We ran DFT-r2SCAN on Sc5Ru4Cd in P4/mmm and found that its electrons per atom (filled shells, Sc 3d) is 1.8, its band centre from the Fermi level (filled shells, Sc 3d) is -1.83 eV, its electrons per atom (filled shells, Ru 4d) is 7.6, its band centre from the Fermi level (filled shells, Ru 4d) is -1.80 eV, its electrons per atom (filled shells, Cd 4d) is 9.9 and its band centre from the Fermi level (filled shells, Cd 4d) is -9.08 eV.
We ran r2SCAN+rVV10 on C28H22Cl4O4 in P-1 and found that its calculated least direct gap is 0.89 eV.
When YCu6O8 in Fm-3m is calculated with DFT-HSE06, the sizes of the largest moments within atomic spheres (Cu) is 0.70 μB and the sizes of the largest moments within atomic spheres (O) is 0.18 μB.
We ran DFT-r2SCAN on YPtSn3 in Cmmm and found that its nearest neighbours (Pt–Sn) is 2.54 Å and its nearest neighbours (Y–Pt) is 3.42 Å.
We ran DFT-r2SCAN on the 119Sn Mössbauer effect in RhGa2Sn in Cmcm and found that its isomer shift against CaSnO3 or SnO2 (Sn) is 2.23 mm/s, its quadrupole splitting (Sn) is -2.34 mm/s, its field gradient Vzz (Sn) is 26.1 ×10²¹ V/m² and its field gradient's asymmetry (Sn) is 0.72.
We ran DFT-r2SCAN on SrZnOS in Pca21 and found that its hole mass (along a) is 1.0 m_e, its hole mass (along b) is 1.8 m_e and its hole mass (along c) is 2.0 m_e.
We ran r2SCAN+rVV10 shifted to the HSE06 gap on Zn2PaI8 in C2/m and found that its refractive index at 589 nm (along b) is 1.85, its refractive index at 589 nm (nearly perpendicular to the ab plane) is 1.88 and its refractive index at 589 nm (at 3° from a) is 1.91.
We ran DFT-r2SCAN on ordered Mg0.9375Zn0.0625O in P4/mmm and found that its bulk modulus is 168 GPa.